Compound, Case, Theory, Closest P-W approach [Å], Bader charge on the phosphorus solute [e], "GB expansion along the plane normal, referenced to the clean GB [Å]"
bcc W Σ5 (210)[001] symmetrical tilt grain boundary containing P, "substitutional at W site, 1.11 solute atoms/nm²", r2SCAN, 2.44, -1.31, -0.03